With DFT (r2SCAN), we obtain for bcc Ge a net moment of 0.0 μB per atom. With DFT (r2SCAN), we obtain for cubic SnK₂Br₆ a net moment of 0.0 μB per atom. Calculations on CaB2C6 (Fmm2) with DFT (r2SCAN) yield a net moment of 0.0 μB per atom. Calculations on monoclinic Ta₂BiLuO₈ (C2, monoclinic) with DFT (r2SCAN) yield a net moment of 0.0 μB per atom. With DFT (r2SCAN), we obtain for tetragonal TcLi₃O₅ (P4/nmm, tetragonal) a net moment of 0.0 μB per atom. Calculations on tetragonal BiNi₂MgY₄ (I4/mcm, tetragonal) with DFT (r2SCAN) yield a net moment of 0.1 μB per atom. Calculations on monoclinic Li₂Mn₃O₇B₂ (Cc, monoclinic) with DFT (r2SCAN) yield a net moment of 0.4 μB per atom. Calculations on YOBr (P4/nmm) with rev-vdW-DF2 yield a net moment of 0.0 μB per atom. Calculations on monoclinic W₂Co₂Cs₃Cl₁₃ (Cm, monoclinic) with r2SCAN+U+rVV10 yield a net moment of 0.0 μB per atom. With r2SCAN+U, we obtain for rhombohedral MoCrO₃ (R-3, rhombohedral) a net moment of 0.0 μB per atom. With hybrid DFT (HSE06), we obtain for tetragonal SnZn₂Se₄ (I-4, tetragonal) a net moment of 0.0 μB per atom. With r2SCAN+U, we obtain for rhombohedral PdNi₄O₅ (R-3m, rhombohedral) a net moment of 0.0 μB per atom. Calculations on trigonal NbBe₃N₃ (P-3m1, trigonal) with DFT (r2SCAN) yield a net moment of 0.0 μB per atom. With DFT (PBE), we obtain for orthorhombic PtSr₂Ge (Cmcm, orthorhombic) a net moment of 0.0 μB per atom. With r2SCAN+rVV10, we obtain for tetragonal MgBaI₄ (I-42m, tetragonal) a net moment of 0.0 μB per atom. Calculations on monoclinic KNbP₂O₈ (C2/m, monoclinic) with DFT (r2SCAN) yield a net moment of 0.0 μB per atom. With DFT (PBE), we obtain for rhombohedral Ta₂HfUC₄ (R-3m, rhombohedral) a net moment of 0.0 μB per atom. With DFT (r2SCAN), we obtain for cubic RhLiRb₂I₆ (Fm-3m, cubic) a net moment of 0.0 μB per atom. With DFT (r2SCAN), we obtain for hexagonal Ta₃Gd₂N₅ (P6₃/mmc, hexagonal) a net moment of 1.4 μB per atom. With DFT (r2SCAN), we obtain for cubic AgTlK₂F₆ (Fm-3m, cubic) a net moment of 0.0 μB per atom. With DFT (PBE), we obtain for orthorhombic Ag₂Sr (Imma, orthorhombic) a net moment of 0.0 μB per atom. Calculations on orthorhombic MnCsO₄ (Pnma, orthorhombic) with r2SCAN+U yield a net moment of 0.0 μB per atom. With DFT (r2SCAN), we obtain for AgScTi2Te6 (P-31m) a net moment of 0.0 μB per atom. Calculations on orthorhombic NiNaRbP₂ (Cmcm, orthorhombic) with DFT (r2SCAN) yield a net moment of 0.0 μB per atom. With DFT (r2SCAN), we obtain for tetragonal GaIn₂HgNa₄ (P-4m2, tetragonal) a net moment of 0.0 μB per atom. With r2SCAN+rVV10, we obtain for tetragonal HgAgSbSe₄ (I-4, tetragonal) a net moment of 0.0 μB per atom. With r2SCAN+U, we obtain for orthorhombic Tc₂MnSr₃O₈ (Pmc2₁, orthorhombic) a net moment of 0.0 μB per atom. With DFT (r2SCAN), we obtain for monoclinic CuSrIO₆ (P2/m, monoclinic) a net moment of 0.0 μB per atom. Calculations on 4H-MnSrO₃ (P6₃/mmc, hexagonal) with DFT (r2SCAN) yield a net moment of 0.0 μB per atom. With DFT (r2SCAN), we obtain for EuPt2Al2 (I4/mmm) a net moment of 0.0 μB per atom. Calculations on WReAl2 (P4mm) with DFT (r2SCAN) yield a net moment of 0.0 μB per atom. Calculations on monoclinic Ni₂BaGe₂ (C2/m, monoclinic) with r2SCAN+rVV10 yield a net moment of 0.0 μB per atom.